{"compound": "TiSSe", "system": "sheet", "method": "r2SCAN", "remark": "doubtful", "workfunction [eV]": 5.45}
{"compound": "MnFeCo3Ni3", "space_group": "P-4m2", "system": "+3.6% biaxial strain in the (001) plane", "method": "MEAM (force field)", "energy relative to the unstrained structure [meV/atom]": 19.98, "⟨σ∥⟩ (tension positive) [GPa]": 7.280}
{"compound": "SrBaHf2O6", "space_group": "P4/mmm", "method": "PBE", "lattice constant a [Å]": 4.185, "lattice constant c [Å]": 8.369, "mass per unit volume [g/cm^3]": 7.681, "⟨dNN⟩ [Å]": 2.257}
{"compound": "cubic strontium titanium trioxide", "system": "+2% (110) biaxial strain, out-of-plane dimension fixed", "method": "PBE", "energy relative to the unstrained structure [meV/atom]": 11.33, "⟨σ∥⟩ (tension positive) [GPa]": 7.424}